DFT results

Formula & Space group & System & Theory & Result \\
\hline
monoclinic AlAs5In4 & Cm, monoclinic & -1.5% biaxial strain in the (100) plane & hybrid DFT (HSE06) & longest distance from In to its first shell of neighbours 2.646 Å; strain normal to the (100) plane 1.087 % \\
InSbF6 & C2/m & +3% uniaxial strain along [100] & hybrid DFT (HSE06) & longest distance from In to its first shell of neighbours 2.092 Å; mean transverse strain -0.160 % \\
orthorhombic AlIn7Sb8 & Amm2, orthorhombic & -1% uniaxial strain along [010] & hybrid DFT (HSE06) & longest distance from In to its first shell of neighbours 2.861 Å; mean transverse strain 0.259 % \\
La3Pt3InGaSn & Pm & -4.5% biaxial strain in the (100) plane & DFT (r2SCAN) & longest distance from In to its first shell of neighbours 3.406 Å; strain normal to the (100) plane 5.448 % \\
orthorhombic AsGaInP & Pmm2, orthorhombic & -1.6% biaxial strain in the (001) plane & hybrid DFT (HSE06) & longest distance from In to its first shell of neighbours 2.595 Å; strain normal to the (001) plane 1.535 % \\
monoclinic Al3As4In3P2 & Cm, monoclinic & at 2 GPa & DFT (r2SCAN) & longest distance from In to its first shell of neighbours 2.649 Å; change in volume -2.663 % \\
orthorhombic Al3As3InP & Pmm2, orthorhombic & - & hybrid DFT (HSE06) & longest distance from In to its first shell of neighbours 2.600 Å \\
orthorhombic As2Bi3Ga3In2 & Imm2, orthorhombic & - & DFT (r2SCAN) & longest distance from In to its first shell of neighbours 2.872 Å \\
In5AlP6 & Pm & +2.25% biaxial strain in the (010) plane & hybrid DFT (HSE06) & longest distance from In to its first shell of neighbours 2.634 Å; strain normal to the (010) plane -1.361 % \\
In5BAs6 & Pm & +2% biaxial strain in the (001) plane & DFT (r2SCAN) & longest distance from In to its first shell of neighbours 2.807 Å; strain normal to the (001) plane -1.078 % \\
InVO4 & Cmcm & at 5 GPa & hybrid DFT (HSE06) & longest distance from In to its first shell of neighbours 2.150 Å; change in volume -5.485 % \\
La3In4Ge2 & C2/m & -1.5% biaxial strain in the (001) plane & DFT (r2SCAN) & longest distance from In to its first shell of neighbours 2.816 Å; strain normal to the (001) plane 0.372 % \\